First-principles data

With PBEsol on r2SCAN+rVV10 geometries, we obtain for free-standing GeO2(100) (α-PbO2-type parent phase, Pbcn, No. 60, thickness of 2 cation layers) (indexed with a = 4.3 Å, b = 5.3 Å, c = 4.8 Å, no adsorbates) (remark: not checked against measurements) an E_rel of the parent bulk (ref. bulk rutile, P42/mnm) of 98.0 meV per cation.